First-principles data

crystal	space group	case	functional	volume per atom [Å³/atom]
RbTaH6	Pmmm	at 2.5 GPa	rVV10	11.2